Calculations on the F<sub>O</sub>–Ti<sub>Hf</sub> complex in monoclinic hafnium(IV) oxide (O site with 3 Hf ligands, mean bond length 2.08 Å, net spin moment 1 μB when the charge is 0 and 2 μB when it is -1) with HISS (remark: such barriers missed their lab check, and real ones can be far lower) yield a Marcus barrier height for electron trapping at the defect with charge 0 of 0.00 eV.